DFT results

When MgCd₂ZnS₃O (Pm, no. 6) is calculated with MACE-MPA-0 (machine-learned potential), the volume is 21 Å^3/atom.
We ran LDA on cubic inverse perovskite Ca₃GeO and found that its lowest optical phonon frequency at Γ (imaginary shown as negative) is 107.0 cm^-1.
When Ti5WZn2 (I4/mmm) is calculated with r²SCAN, the unit cell dimension a is 4.493 angstrom, the lattice parameter c is 12.65 angstrom, the theoretical density is 7.201 g/cc and the avg. NN distance rNN is 2.744 angstrom.
We ran HSE on Sr2OPo (P4/nmm) (remark: without LO-TO splitting) and found that its highest optical phonon frequency at Γ is 381 cm^-1.
When MgGeZn₃O₅ (Imm2, no. 44) is calculated with LDA, the average DOS within approximately ±0.2 eV of the Fermi level is 0.058 states/eV per atom.
We ran rVV10 on Hf2SnS2Se4 (P3m1) (-1.5% biaxial strain in the (0001) plane) and found that its volume is 25 Å^3/atom.
We ran HSE on GaAlNP (R3m, no. 160) (+1% biaxial strain in the (0001) plane, other dimensions held) and found that its strain energy is 2.413 meV per atom and its avg. in-plane stress (+ = tension) is 2.522 GPa.
When In₂Al₃AsSb₄ (R3m, no. 160) is calculated with MGGAC, the average electron effective mass is 0.19 m_0.
We ran HSE on Cs₄Sr₄AsPBi₂ (I4mm, no. 107) and found that its calculated E_gap is 1.5 eV.
When MgSnTe₂ (R3̄m, no. 166) (at 2 GPa) is calculated with HSE12s, the volume is 28 Å^3/atom.
When RbKCa₂Sb₂ (P4mm, no. 99) is calculated with GGA-PBEsol, the G_VRH is 9.64 GPa, the Hill-averaged Young's modulus is 24.91 GPa, the elastic modulus C11 is 39.52 GPa, the elastic modulus C12 is 4.85 GPa and the elastic modulus C13 is 14.58 GPa.
When RhZn₂Ga (P4/mmm, no. 123) is calculated with r²SCAN, the formation energy from the elements is -0.3 eV per atom.
When V2Ga (I4/mmm) is calculated with r²SCAN, the formation energy from the elements is -0.2 eV per atom.
When Li2CdThTe4 (P2/m) is calculated with HSE, the calculated E_gap is 1.3 eV.
We ran r2SCAN+D3(BJ) on AsPTe₃ (Cm, no. 8) and found that its unit cell dimension a is 14.51 angstrom, its b lattice parameter is 3.939 angstrom, its lattice parameter c is 9.914 angstrom, its theoretical density is 5.741 g/cc, its avg. NN distance rNN is 2.634 angstrom and its conventional unit cell angle β is 93.91 deg.
When Ta₃W₅ (Im3̄m, no. 229) is calculated with optB88-vdW, the calculated E_gap is 0.0 eV.
We ran GGA-PBEsol on Ba₄PbO₅ (I4, no. 79) (+3% biaxial strain in the (001) plane) and found that its volume is 21 Å^3/atom.
We ran GGA-PBEsol on Ti2PtNiGe2 (R3m) (+2% uniaxial strain along [0001]) (remark: doubtful) and found that its static dielectric constant is 27.
When SrPt₂SiAl (I4̄m2, no. 119) is calculated with GGA-PBEsol, the B0 is 109 GPa.
We ran HSE on HfMnFeP₂ (F222, no. 22) and found that its volume is 12 Å^3/atom.
When LaHfN₂ (R3̄m, no. 166) is calculated with r²SCAN, the theoretical density is 10.02 g/cc, the avg. NN distance rNN is 2.353 angstrom, the unit cell dimension a is 3.340 angstrom, the lattice parameter c is 17.77 angstrom and the mean distance between the lanthanum site and the 6 closest atoms is 2.624 angstrom.
We ran GGA-PBEsol on In₂SMoO₈ (Cmmm, no. 65) and found that its volume is 11 Å^3/atom.
When Ca₃FeCu₂O₆ (C2/m, no. 12) is calculated with GGA-PBEsol, the formation energy from the elements is -1.9 eV per atom.
When Rb2AcLaSe4 (P2/m) is calculated with SevenNet-l3i5 (machine-learned potential), the formation energy from the elements is -1.8 eV per atom.
When ZnIn₂Se₄ (R3m, no. 160) is calculated with vdW-DF-cx, the elastic modulus C44 is 7.45 GPa and the polycrystalline Poisson's ratio ν (Hill average) is 0.382.
When TiNbGaC (P6₃mc, no. 186) is calculated with HSE, the calculated E_gap is 0.0 eV.
When Pt5Pd (Cmmm) (+4.5% shear strain between [001] and [100]) is calculated with HSE, the calculated E_gap is 0.0 eV.
When BSF (R3m, no. 160) (on the lattice of BSeF) is calculated with ωB97X, the calculated direct band gap is 10.45 eV.
When Cd₅HgSe₃Te₃ (P3m1, no. 156) is calculated with Stillinger-Weber (force field), the elastic modulus C44 is 21.02 GPa, the polycrystalline Poisson's ratio ν (Hill average) is 0.291, the longitudinal wave velocity of the polycrystalline aggregate is 3.535 km s⁻¹, the transverse wave speed cT in a polycrystalline solid is 1.918 km s⁻¹ and the θD^el is 203.5 K.
When Ga₅N₄Sb (I4̄m2, no. 119) is calculated with GGA-PBEsol (remark: doubtful), the average DOS within approximately ±0.2 eV of the Fermi level is 0.222 states/eV per atom.
We ran rVV10 on HfSn₃SSe₇ (P3m1, no. 156) (+2.4% biaxial strain in the (0001) plane, other dimensions held) (remark: without LO-TO splitting) and found that its highest optical phonon frequency at Γ is 270 cm^-1.
When Ti₃Mo₂Si₂C₇ (R3m, no. 160) (-2.25% biaxial strain in the (0001) plane) is calculated with HSE12, the calculated E_gap is 0.0 eV.